Ag2GeTe2S (#36) by HSE -> theoretical least direct gap 0.90 eV
CuAlTe2 (Pna21) by HSE -> theoretical least direct gap 2.27 eV; vs measured: CuAlTe2 (I-42d): band gap = 2.06 eV (approximate)
Ag2MgO4 (#88) by HSE -> theoretical least direct gap 2.37 eV, theoretical band gap with spin-orbit coupling 2.38 eV
CsLaTe4 (#125) by r2SCANh -> theoretical least direct gap 1.96 eV, theoretical band gap with spin-orbit coupling 1.15 eV, density 5.39 g/cm³, energy above competing phases -24 meV/atom